DFT results

Lu3PtAu2Sn3 (Imm2)
functional: r2SCAN meta-GGA
line resistivity at 8 nm linewidth and 300 K (square cross-section, r2SCAN): 55.2 uOhm cm

barium magnesium fluoride (BaMgF$_4$) (Cmc2$_1$)
functional: r2SCAN meta-GGA
ΔE$_f$: -4.02 eV/atom